Computed values

Formula & Case & Theory & Remark & Relative Gibbs energy of the pre-reactive complex (25 °C, separated reactants as zero) [kJ/mol] \\
\hline
the aqueous cleavage of the Si-O bond of Si(CH3)(OH)2-OSiH3 (a cluster model of a low-k organosilicate) by two HF & 3 further explicit waters, etchant at 1 mol/L, its parts already together, associative path & PBE0-D3(BJ)/SMD//B3LYP-D4 & this method missed its lab check & 18.0 \\